Calculated properties

- diamond cubic silicon, interstitial Fe neighboring a substitutional Zn dopant, charge -1, spin 3/2, about C3v symmetry, nucleus: Si with 3 Si at 2.34 to 2.37 Å, 1 Zn at 2.42 Å and 1 Fe at 2.65 Å, 2.65 Å from the atom with the most spin, mean of 3 alike: PBEsol on HSE06 geometries Voronoi atomic spin population ρ 0.066 electrons